Calculated properties

1. potassium lithium palladium chloride (KLiPdCl6) in #149, (11-20) surface, 6.3 Å film: rSCAN ionisation energy 7.5 eV
2. Pd5ZnP in P4/mmm, neutral P-on-Zn antisite, 28-atom cell: r²SCAN electronic DOS in a window of about ±0.4 eV centered on the Fermi energy 0.316 states/eV per atom
3. HfIrCoAl intermetallic in #216, (110) surface, 4.3 Å film: HSE magnetic moment 0.2 μ_B/atom
4. TaNb2Mo3 intermetallic in #123, (110) surface, 9.0 Å film: HSE electronic DOS in a window of about ±0.2 eV centered on the Fermi energy 0.718 states/eV per atom
5. r-Al2Ti, Hg substitutional on Al (next to 6 Al and 6 Ti), 1 in 16: DFT-LDA electronic DOS in a window of about ±0.4 eV centered on the Fermi energy 0.473 states/eV per atom
6. strontium calcium antimonide (Sr3Ca2Sb3) in #193, Sc substitutional on Ca, 1 in 8: r2SCAN+SOC energy of substitution 1.3 eV
7. TiMnS4 in P2/m, sheet, 1 layer: BEEF-vdW energy of cleavage 0.2 J/m^2
8. magnesium vanadium iodide (MgVI4) in #10, atomically thin sheet, 2 layers: r2SCAN+D3(BJ) energy of cleavage 0.2 J/m^2
9. ordered ZrIBr0.75Cl0.25 in #1: r2SCAN+D3(BJ) ρ 5.392 g/cc, average nearest-neighbour interatomic distance 2.775 Å, unit-cell edge length a 7.219 Å, length of lattice vector b 7.529 Å, lattice parameter c 7.686 Å, average distance between Cl and its 3 nearest neighbours 2.626 Å
10. Ir4Ni5 in I4/mmm, neutral Ni vacancy (next to 6 Ir and 6 Ni), 27-atom cell: HSE electronic DOS in a window of about ±0.4 eV centered on the Fermi energy 0.849 states/eV per atom
11. L12 Rh3Sc (111) surface, 9.0 Å film: r2SCAN+SOC WF 4.3 eV
12. NbNi2Al3 intermetallic in #123, (110) surface, 8.1 Å film: r2SCAN+rVV10 electronic DOS in a window of about ±0.2 eV centered on the Fermi energy 0.609 states/eV per atom